First-principles data

r²SCAN predicts that Sr3Au2Ga4 in C2/m has a real part of the dielectric constant at a wavelength of 633 nm of -10 and an imaginary part of the dielectric constant at a wavelength of 633 nm of 13.
r²SCAN predicts that ZrAs₂ in Pnma has an elastic stiffness constant C44 of 61.0 GPa, an elastic stiffness constant C55 of 78.9 GPa and an elastic stiffness constant C66 of 101 GPa.
r²SCAN gives Au₃CuLa₂Ge₄ in P4̄m2 a magnitude of the Cu quadrupole coupling constant of 9.04 MHz and a highest ν_NQR(Cu) of 4.52 MHz.
r2SCAN shifted to the HSE06 gap with spin–orbit coupling predicts that CuBiBaSe₃ in P2₁/m has a calculated absorption onset energy minus bandgap of 0.27 eV, an energy at which direct absorption first reaches 10 per micrometre of 2.22 eV, a direct-transition absorption coefficient α(589 nm) of 8.3 per μm and a η_max of an ideal 0.5 μm thick solar cell (direct transitions only) of 24.3 %.
r²SCAN predicts that Mg3PdIn3 in P63/mmc has a minimum Mg–Pd interatomic distance of 2.80 Å and a minimum Pd–In interatomic distance of 2.83 Å.
r2SCAN+U predicts that AcWO4 in C2/c has a W spin moment magnitude (with SOC) of 0.38 Bohr magnetons.
r²SCAN predicts that K₅NaS₄O₁₂Cl₂ in P4/mnc has a K 3p electron count per atom (filled states) of 6.0, an occupied K 3p band center relative to the valence band maximum of -11.04 eV, a S 3p electron count per atom (filled states) of 1.8, an occupied S 3p band center relative to the valence band maximum of -6.50 eV, a Cl 3p electron count per atom (filled states) of 5.8 and an occupied Cl 3p band center relative to the valence band maximum of -0.18 eV.
r²SCAN predicts that PtCoMg₄La₂ in Amm2 has an average spin moment per Co atom including induced moments of 1.29 Bohr magnetons.
r2SCAN+rVV10 predicts that HfLi₂Cs₂Se₄ in C222 has a cesium electric field gradient (V_zz) of -3.39 ×10²¹ V/m², a (V_xx − V_yy)/V_zz at the Cs site of 0.73, a magnitude of the Cs quadrupole coupling constant of 0.281 MHz, a highest ν_NQR(Cs) of 0.057 MHz, a hafnium electric field gradient (V_zz) of 3.75 ×10²¹ V/m² and a (V_xx − V_yy)/V_zz at the Hf site of 0.08.
r2SCAN+rVV10 gives Ta2NiSe5 in Cmcm a total solar absorptance of an opaque surface of 62 %, a visible light transmission (VLT) through a 10 nm film of 38 %, a hyperbolic bandwidth of 0.25 eV and a mean imaginary part of the interband dielectric function from 800 to 2500 nm of 7.6.
r2SCAN+rVV10 predicts that the 99Ru Mössbauer spectrum of RuCsH₂Cl₈ in C2/m has a δ_IS (Ru, rel. to Ru metal) of -0.15 mm/s, a ruthenium nuclear quadrupole coupling e²Qq of 0.11 mm/s, a ruthenium electric field gradient (V_zz) of 1.37 ×10²¹ V/m² and a (V_xx − V_yy)/V_zz at the Ru site of 0.37.
r²SCAN predicts that AlZn₂Pt₂PdTi₃ in Amm2 has a minimum Pd–Al interatomic distance of 2.55 Å, a minimum Pt–Al interatomic distance of 2.60 Å, a minimum Pd–Zn interatomic distance of 2.62 Å, a minimum Ti–Pd interatomic distance of 2.73 Å and a minimum Ti–Pt interatomic distance of 2.73 Å.